Simulation summary

Task: estimate the vdW-DF3-opt2 result for W4S6TeSe (Pm).
Answer: hole mass (harmonic mean over directions) 0.790 m_e

Q: What does r2SCAN meta-GGA give for Ga4AlN3P2 (C2, no. 5)?
A: The hole mass (harmonic mean over directions) is 0.389 m_e.

Task: estimate the OFR2 result for ordered Al0.5In0.5As0.25Sb0.75 (C2, no. 5).
Answer: hole mass (harmonic mean over directions) 0.122 m_e and energy of mixing from In4AsSb3 and Al4AsSb3 in the I-42m structure 0.706 meV/atom

Task: estimate the DFT (PBEsol) result for Bi2PbSnO6 (R3, no. 146).
Answer: hole mass (harmonic mean over directions) 1.345 m_e and highest zone-centre vibration of the computed cell 544.0 cm⁻¹

Task: estimate the r2SCAN-L result for CsAsF4 (C2, no. 5) (remark: doubtful).
Answer: hole mass (harmonic mean over directions) 6.715 m_e

Task: estimate the r2SCAN meta-GGA result for MgAg2TiS4 (I-4, no. 82).
Answer: hole mass (harmonic mean over directions) 1.122 m_e

Q: What does r2SCAN meta-GGA give for ordered HgSn0.5Ge0.5P2 (I-4, no. 82) (remark: doubtful: the gap is so narrow that the bands may be inverted)?
A: The hole mass (harmonic mean over directions) is 0.051 m_e.

Task: estimate the r2SCAN+D3(BJ) result for ordered Hg0.25Zn0.75Te (Cm, no. 8).
Answer: hole mass (harmonic mean over directions) 0.193 m_e

Task: estimate the r2SCAN+SOC result for FrRb2Br3 (P-3m1, no. 164).
Answer: hole mass (harmonic mean over directions) 1.577 m_e

Task: estimate the TASK result for BeSiSb2 (I-42d, no. 122).
Answer: hole mass (harmonic mean over directions) 0.167 m_e

Task: estimate the DFT (PBEsol) result for La7LuSi8O28 (P1, no. 1) (remark: doubtful).
Answer: hole mass (harmonic mean over directions) 2.424 m_e

Q: What does SCAN+rVV10 give for HgZn2S2Se (P3m1, no. 156)?
A: The hole mass (harmonic mean over directions) is 0.248 m_e.

Task: estimate the r2SCAN meta-GGA result for cubic K2SiF6 (Fm-3m) (remark: doubtful).
Answer: hole mass (harmonic mean over directions) 5.340 m_e

Q: What does SG4 give for a nanosheet of InGeTe3 (P-31m, no. 162) (1 layer) (remark: doubtful)?
A: The hole mass (harmonic mean over directions) is 0.238 m_e.

Q: What does r2SCAN meta-GGA give for Ca2CdSbBi (Cmc2_1, no. 36)?
A: The hole mass (harmonic mean over directions) is 0.138 m_e, the shear modulus (Hill average) is 23.17 GPa, the Young's modulus (Hill average) is 57.41 GPa, the Poisson's ratio (Hill average) is 0.239 and the longitudinal speed of sound in a polycrystal is 3.445 km/s.

Q: What does DFT (PBEsol) give for ordered Cd0.75Zn0.25Te (Cm, no. 8)?
A: The hole mass (harmonic mean over directions) is 0.178 m_e.

Task: estimate the DFT (PBEsol) result for Rb2SrZn2Se3S (Cm, no. 8).
Answer: hole mass (harmonic mean over directions) 0.745 m_e and energy of mixing from Rb2SrZn2S4 and Rb2SrZn2Se4 in the C2/m structure 9.189 meV/atom

Q: What does DFT (PBEsol) give for Cu4Si2Se5S (Cm)?
A: The hole mass (harmonic mean over directions) is 0.610 m_e and the energy of mixing from Cu2SiS3 and Cu2SiSe3 in the Cmc21 structure is 7.439 meV/atom.

Q: What does SOGGA give for CsK2CdF5 (Immm, no. 71) (remark: doubtful)?
A: The hole mass (harmonic mean over directions) is 1.881 m_e.

Task: estimate the rVV10 result for HfSn3S4Se4 (Cm, no. 8) (remark: doubtful: the gap is so narrow that the bands may be inverted).
Answer: hole mass (harmonic mean over directions) 0.483 m_e

Q: What does DFT-LDA give for a nanosheet of Bi2Se2Te (R3m, no. 160) (1 layer)?
A: The hole mass (harmonic mean over directions) is 0.655 m_e.

Q: What does r2SCAN meta-GGA give for CaPdO3 (P6_322, no. 182) (remark: doubtful)?
A: The hole mass (harmonic mean over directions) is 3.056 m_e.

Task: estimate the r2SCAN meta-GGA result for BeCd4S5 (I-4, no. 82).
Answer: hole mass (harmonic mean over directions) 0.417 m_e, shear modulus (Hill average) 23.06 GPa, Young's modulus (Hill average) 62.06 GPa, elastic constant C11 91.31 GPa, elastic constant C12 50.43 GPa and elastic constant C13 58.05 GPa

Task: estimate the DFT (PBEsol) result for Zn5HgTe6 (P31m).
Answer: hole mass (harmonic mean over directions) 0.174 m_e and energy of mixing from ZnTe and HgTe in the P63mc structure 3.675 meV/atom